Simulation summary

r²SCAN run on orthorhombic Nb₃C (space group Pmmn), dilute Tc solute finished: enthalpy of solution of Tc substituting for Nb = 0.25 eV, Nb-site substitutional solution enthalpy of Tc at solute saturation = 1.22 eV, relaxation volume of Tc on the Nb site = -4.5 Å3
r²SCAN run on delta′-niobium nitride (space group P6₃/mmc), dilute Tc solute finished: enthalpy of solution of Tc substituting for Nb = 1.74 eV, Nb-site substitutional solution enthalpy of Tc at solute saturation = 1.74 eV, relaxation volume of Tc on the Nb site = -1.7 Å3, Eb(Tc_Nb–vacancy) = 0.27 eV